Au2BaI2O4Sr3 (Cm); DFT-r2SCAN; heat of formation: -2.13 eV atom⁻¹
CaRhAs (P-6m2); DFT-r2SCAN; heat of formation: -0.93 eV atom⁻¹
Ca2SnS3 (P-3m1); MS2 (remark: doubtful: it includes the strain energy of another functional's geometry); heat of formation: -1.67 eV atom⁻¹
CGe11 (P3m1); DFT-PBEsol; heat of formation: 0.25 eV atom⁻¹